DFT results

r2SCAN meta-GGA gives HfTa2Nb3C6 [Cm] (+3% biaxial strain in the (100) plane) a density of states within about 0.4 eV of the Fermi level of 0.312 states/eV per atom. Tersoff (force field) gives Si3Ge5 [No. 215] (+1% equibiaxial strain in (001)) an energy relative to the unstrained cell of 2.042 meV/atom and a mean in-plane stress, positive in tension of 1.495 GPa. r2SCAN meta-GGA gives TaNbC2 [P4/mmm] (-0.75% uniaxial strain along [110]) a mean transverse strain of 0.174 %. r2SCAN meta-GGA predicts that LaNdO3 [No. 156] has a net magnetic moment of 0.60 μB/atom. DFT-LDA predicts that 2H-silver (-3% equibiaxial strain in (0001)) (remark: doubtful) has an energy relative to the unstrained cell of 23.82 meV/atom. DFT (PBEsol) gives Hg2MgZnS4 [No. 156] (P3m1-ordered, unlike-pair fraction 10%) a formation energy of -0.62 eV/atom. Tersoff (force field) predicts that Si3C [No. 115] (+3.6% equibiaxial strain in (001)) has an energy relative to the unstrained cell of 26.34 meV/atom and a mean in-plane stress, positive in tension of 8.002 GPa. DFT (PBEsol) gives MoRuSi [No. 216] a formation energy of -0.24 eV/atom. rev-vdW-DF2 predicts that Au2ClI [No. 38] has a formation energy of -0.02 eV/atom. DFT (PBEsol) predicts that lithium metaplumbate [No. 36] has a hole mass (harmonic mean over directions) of 1.609 m_e. PET-OMAD-S (machine-learned potential) predicts that Ca2Mg4PBi3 [No. 156] has a lowest optical phonon at the zone centre (negative if imaginary) of 43.11 cm⁻¹. DFT (PBEsol) gives Al4AsP3 [No. 215] (-0.75% equibiaxial strain in (111)) a lowest optical phonon at the zone centre (negative if imaginary) of 110.8 cm⁻¹. DFT-LDA predicts that VTiCN [No. 123] has a density of states within about 0.2 eV of the Fermi level of 0.515 states/eV per atom and a mean Fermi velocity of 5.010 10⁵ m/s. HSE03 predicts that Hf3TiO8 [P-4m2] (at 12 GPa) has a calculated smallest direct gap of 3.657 eV. DFT (PBEsol) gives Ba2S3 [No. 109] (uniaxial ε_[001] = +4.5%, ε_⊥ = 0) a hole mass (harmonic mean over directions) of 1.292 m_e, an energy relative to the unstrained cell of 12.36 meV/atom and a uniaxial stress, positive in tension of 3.056 GPa. SevenNet-0 (machine-learned potential) gives rock-salt HfN [Fm-3m] (-1% uniaxial strain along [001]) a lowest optical phonon at the zone centre (negative if imaginary) of 340.1 cm⁻¹. DFT (PBEsol) predicts that LaPt2GeSi [No. 25] (+4.5% equibiaxial strain in (100)) has a longest distance from Si to its first shell of neighbours of 2.586 Å and a strain normal to the (100) plane of -4.345 %. DFT (PBEsol) predicts that Y6ScInN8 [C2/m] has a mean electron effective mass of 0.26 m_e. PET-OMAD-S (machine-learned potential) predicts that TaTiC2 [R-3m] (-2.4% uniaxial strain along [1-100]) has an energy relative to the unstrained cell of 7.111 meV/atom and a uniaxial stress, positive in tension of -9.341 GPa. DFT (PBEsol) gives niobium nitride [No. 186] a density of states at the Fermi level of 0.290 states/eV per atom and a mean Fermi velocity of 3.153 10⁵ m/s. DFT-LDA gives RuCoNi3Al5 [Amm2] (+3% uniaxial strain along [010]) a net magnetic moment of 0.00 μB/atom. DFT (PBE) predicts that technetium mononitride [No. 194] (+2.4% equibiaxial strain in (0001)) has a density of states within about 0.2 eV of the Fermi level of 0.706 states/eV per atom, a mean Fermi velocity of 5.183 10⁵ m/s, an energy relative to the unstrained cell of 12.60 meV/atom and a mean in-plane stress, positive in tension of 9.794 GPa. DFT (PBEsol) predicts that RuNiSi2 [No. 4] (-1% equibiaxial strain in (001)) has an energy relative to the unstrained cell of 2.992 meV/atom and a mean in-plane stress, positive in tension of -3.941 GPa. DFT (PBEsol) predicts that In2Al3As5 [No. 5] (-0.5% equibiaxial strain in (001)) has a volume of 24.7 Å³/atom.